With PET-MAD-S 1.6 (machine-learned potential), we obtain for ordered Si0.75Ge0.25C in No. 8 (Cm atomic arrangement with 33% mixed pairs) an atomic volume of 10.7 Å³/atom. Calculations on uranium germanide (UGe2) in No. 65 (under biaxial strain of +1.5% in the (100) plane) with LDA yield an atomic volume of 19.0 Å³/atom.